Calculated properties

At the HSE06 level, Pb4SnTe5 (#166) shows a calculated band gap of 0.96 eV. As measured, Pb0.8Sn0.2Te (alloy, Fm-3m) has a band gap of 0.21 eV (300 K, p-type, near-surface region, from extrapolation of capacitance curve, electrolyte capacitance-voltage).
According to CAM-B3LYP, HfSnS4 (#164) (ε_biax = +1% in the (0001) plane) has a calculated band gap of 4.76 eV.
According to r²SCAN, LaTi2Si4 (#139) (fixed LaTi2Ga4 cell) has a calculated band gap of 0.00 eV.
At the HSE06 level, CsRb2MgBr5 (#71) (ε_biax = -0.75% in the (100) plane) shows a calculated band gap of 4.98 eV.
According to HSE06, ordered Ba0.5Sr1.5MgAs2 (#8) has a calculated band gap of 1.69 eV.
According to LDA, VMo5 (#65) has a calculated band gap of 0.00 eV.
According to LDA, KNaZn2P2 (P4mm) has a calculated band gap of 0.80 eV.
At the HSE06 level, BaPbLu4O8 (#38) shows a calculated band gap of 4.07 eV.
At the PBEsol level, ScPt6Zn (P4/mmm) shows a calculated band gap of 0.00 eV.
At the PBEsol level, ordered PbGe0.4Si0.6 (#160) (fixed Sn5Ge2Si3 cell) shows a calculated band gap of 0.00 eV.
According to vdW-DF3-opt1, 1T-TaS2 has a calculated band gap of 0.00 eV.
According to HISS, SrRuGa (P4/nmm) has a calculated band gap of 0.00 eV.